First-principles data

- La6SbAs2S3 (C2/m): r2SCAN+rVV10 width of hyperbolic range 0.00 eV, mean interband ε2 from 800 to 2500 nm 3.0
- CaYPtGa (Amm2): r2SCAN meta-GGA width of hyperbolic range 0.00 eV, mean interband ε2 from 800 to 2500 nm 42
- Ni8GaB2 (C2/m): r2SCAN meta-GGA width of hyperbolic range 0.00 eV, mean interband ε2 from 800 to 2500 nm 52
- Mg2Ni2Sn (Immm): r2SCAN meta-GGA width of hyperbolic range 0.00 eV, mean interband ε2 from 800 to 2500 nm 24